rhombohedral Rh2SbTe6 (R-3) by DFT-r2SCAN -> formation energy -0.3 eV/atom
orthorhombic MnCu2GeO4 (Pmn21) by r2SCAN+U -> formation energy -1.4 eV/atom
orthorhombic Al2Au5SrAs (Pmmn) by DFT-r2SCAN -> volume 20 Å³/atom
Sc2VTe5 (C2/m) by HSE06+D3 -> formation energy -1.1 eV/atom
ScMoO2 (P-1) by DFT-r2SCAN -> formation energy -2.7 eV/atom
AlF3 (R3) by DFT-r2SCAN -> formation energy -3.6 eV/atom; vs observed: AlF3 (R-3c): formation enthalpy -1505 kJ/mol (298 K)
orthorhombic PdMn6Ta (Amm2) by DFT-r2SCAN -> net magnetic moment 0.7 μB/atom
monoclinic Eu2CsF7 (C2/m), (100) facet by r2SCAN+rVV10 (remark: perhaps lowered by a distortion) -> surface energy 0.5 J/m2
monoclinic W2Cr2O9 (P21/c) by DFT-r2SCAN -> net magnetic moment 0.0 μB/atom
cubic Pd3CoSc4Sb4 (P-43m) by DFT-r2SCAN -> density 7.01 g/cm³, energy above competing phases 20 meV/atom, cohesive energy 4.63 eV/atom, states at Fermi level 0.41 per eV per atom
cubic Ru2Ca2O7 (Fd-3m) by DFT-r2SCAN -> formation energy -2.0 eV/atom
monoclinic ZnBiLaO4 (P21/c) by r2SCAN+rVV10 -> density 7.44 g/cm³, energy above competing phases 30 meV/atom, cohesive energy 5.13 eV/atom
triclinic WIn2O3 (P1) by DFT-r2SCAN -> formation energy -1.5 eV/atom
Tl2RaGeTe4 (P21/c) by DFT-r2SCAN -> calculated band gap 1.2 eV
Ga3VO7 (R3m) by DFT-r2SCAN -> volume 12 Å³/atom
monoclinic NbCrYO6 (Pc) by r2SCAN+U -> formation energy -3.0 eV/atom